Computed values

| crystal | symmetry | case | method | H-As bond distance at the defect in the 64-site cell with one k-point [angstrom] |
|---|---|---|---|---|
| CuAu-I ordered InGaAs2 | P-4m2 | vacancy of In next to interstitial H, In and Ga in alternate (001) planes (the real alloy is mostly random), charge -2, Cs symmetry | PBEsol at r2SCAN's lattice | 1.539 |